Computed values

## Sc3N2 [P-3m1], +0.5% biaxial strain in the (0001) plane
PBEsol results
wavenumber of the lowest-lying optical phonon at the Brillouin zone centre (negative if imaginary): 152.6 1/cm

## Co3 Ta1 Ti4 [P4/mmm], -0.8% uniaxial strain parallel to [110]
r2SCAN results
remark: without LO-TO splitting
highest phonon wavenumber at q = 0 (without LO–TO splitting): 319 1/cm

## Al1 Hf1 Nb2 [P4/mmm]
PBEsol results
wavenumber of the lowest-lying optical phonon at the Brillouin zone centre (negative if imaginary): 127.6 1/cm

## As2 Ba1 Hf1 [P6$_{3}$/mmc]
PBEsol results
remark: without LO-TO splitting
highest phonon wavenumber at q = 0 (without LO–TO splitting): 199 1/cm

## Cu1 Mo1 Pt2 [P4/mmm]
PBEsol results
remark: doubtful
electron-phonon resistivity at 300 K: 10 μΩ-cm

## Ge1 Si2 Sn1 [R3m], external pressure of 4 GPa
GFN1-xTB (tight binding) results
volume: 23 Å³ per atom

## L21 ZrCu$_{2}$In, external pressure of 8 GPa
PBEsol results
compression modulus: 168 GPa

## Ga2 La1 Mg1 Ni2 [P$\bar{3}$m1]
r2SCAN results
wavenumber of the lowest-lying optical phonon at the Brillouin zone centre (negative if imaginary): 96.69 1/cm

## As1 Cu1 O4 Pb1 [P$\bar{1}$]
PBEsol results
remark: without LO-TO splitting
highest phonon wavenumber at q = 0 (without LO–TO splitting): 788 1/cm

## Fe5 Mo1 [C2/m], in the MoCr$_{5}$ lattice
r2SCAN results
remark: doubtful
net magnetic moment μ: 1.9 μ_B/atom

## As1 Mg2 O6 Sb1 [Cmcm]
MACE-MPA-0 (machine-learned potential) results
Hill shear modulus: 35.66 GPa
Hill-averaged Young's modulus: 92.80 GPa
maximum zone-centre phonon frequency ω$_{max}$ of the modelled cell: 904.2 1/cm
Voigt-Reuss-Hill Poisson ratio ν$_{VRH}$: 0.301
longitudinal wave velocity of the polycrystalline aggregate: 5.470 km s⁻¹
polycrystalline transverse sound velocity: 2.917 km s⁻¹

## Mo1 Nb2 W3 [P4/mmm]
PBEsol results
density of electronic states g(E) within roughly 0.4 eV on either side of the Fermi level: 0.502 states/eV per atom
maximum zone-centre phonon frequency ω$_{max}$ of the modelled cell: 264.5 1/cm